Simulation summary

According to PBEsol+DMFT, orthorhombic Li<sub>2</sub>Ni<sub>4</sub>AsP<sub>3</sub> (space group Amm2, No. 38) has a largest persistent d-electron local moment in the paramagnet of 0.067 μB, a highest instantaneous on-site magnetic moment of the d electrons of 0.987 μB and a quasiparticle mass enhancement factor m*/m<sub>b</sub> of 1.225.
According to HSE06+D3(BJ), tetragonal Ta<sub>2</sub>Se (space group P4/nmm, No. 129) (+2% biaxial strain in the (001) plane) (remark: without LO-TO splitting) has a maximum zone-center phonon frequency (no LO-TO splitting) of 238 cm-1.
According to PET-MAD-S 1.6 (machine-learned potential), orthorhombic TaPt<sub>5</sub> (space group Cmmm, No. 65) (at 2 GPa) (remark: without LO-TO splitting) has a maximum zone-center phonon frequency (no LO-TO splitting) of 177 cm-1.
At the r2SCAN+rVV10 level, trigonal LaScPd<sub>2</sub>Ga<sub>2</sub> (space group P-3m1, No. 164) shows a V/N of 19.8 Å³ per atom.
According to DFT (PBEsol), W2Ta (space group Cmcm) (on the lattice of W2Mo) has a lowest optical phonon frequency at Γ (imaginary shown as negative) of 127.9 cm-1.
At the r2SCAN meta-GGA level, rhombohedral Cd<sub>3</sub>MgS<sub>3</sub>Se (space group R3m, No. 160) shows a V/N of 25.5 Å³ per atom.
According to DFT (PBEsol), hexagonal CaPt<sub>6</sub>B<sub>2</sub> (space group P6/mmm, No. 191) has a heat of formation of -0.56 eV/atom.
According to optB88-vdW, trigonal CsInW<sub>2</sub>O<sub>8</sub> (space group P-3m1, No. 164) has a calculated minimum vertical band gap of 4.760 eV.